Simulation summary

Q: What does ωB97M-V//ωB97X-D3(BJ) give for gaseous CF2BrCFBr (remark: not checked against measurements)?
A: The adiabatic ionization energy is 8.42 eV.

Task: estimate the ωB97M-V//ωB97X-D3(BJ) result for gaseous GaH(NiPr2) (name: (diisopropylamido)hydridogallium) (remark: not checked against measurements).
Answer: adiabatic ionization energy 5.84 eV